Na2H4AlO4Cl in P4/nmm, #129, neutral missing Al atom (V_Al), calculated in a cell of 48 atoms / r²SCAN (remark: doubtful: the cell isn't fully relaxed) / net spin magnetic moment per cell 1 μ_B / maximum atom-resolved spin moment 0.353 μ_B
GaAl3Sb4 in Pm, Pb substituting for Ga, 1 in 4 / PET-OMat-S (machine-learned potential) / substitution energy 0.92 eV
Sr2FeNbO6 in P21/c, (010) surface, 8.3 Å film / HISS (remark: not the ground state) / maximum atom-resolved spin moment 4.250 μ_B
Ca2IrRhO6 in C2/m, #12 / r²SCAN / formation energy from the elements -1.93 eV atom⁻¹
Ca2Pd in P-62m, #189, (10-10) facet, film 6.8 angstroms in thickness / HSE03+SOC (remark: doubtful: this k-mesh is coarse for a metal) / electron affinity χ 2.80 eV
FeAu4 in I4/mmm, #139, (1 0 1) facet, film 8.4 angstroms in thickness / GGA-PBEsol / DOS within ~0.2 eV of EF 0.632 states/eV per atom / spin polarization near the Fermi level -43.46 % / maximum atom-resolved spin moment 3.068 μ_B
D03 Fe3Ge, (1 1 0) facet, film 8.0 angstroms in thickness / PBEsol+SOC (remark: doubtful: it includes the strain energy of another functional's geometry) / surface energy γ 2.22 J m-2
InAl4P2As3 in I-4m2, #119, neutral Al on the As site (Al_As) (next to 4 Al), 30-atom supercell, referenced to the pure elements / SevenNet-l3i5 (machine-learned potential) / energy of formation 2.95 eV
Pb8Mg2TeS5Se4 in Amm2, #38 / GW (G0W0@r²SCAN) / calculated electronic band gap 1.04 eV
CdSn3Se4 in P4/mmm, #123, (1 1 0) facet, film 14.7 angstroms in thickness / r²SCAN / DOS within ~0.2 eV of EF 0.045 states/eV per atom
ZrCoBC in P4/nmm, #129 / r²SCAN / cell parameter a 3.374 Å / c 7.405 Å / mass per unit volume 6.816 g/cm³ / mean nearest-neighbour (NN) spacing 1.841 Å / shortest interatomic contact 1.564 Å
scheelite-type lutetium orthovanadate in I4_1/a, #88, Er on the vanadium site (Er_V), 1 of 8 replaced / HSE / calculated energy of the lowest unoccupied state relative to the highest occupied state 0.627 eV / net spin magnetic moment per cell 5 μ_B / maximum atom-resolved spin moment 3.151 μ_B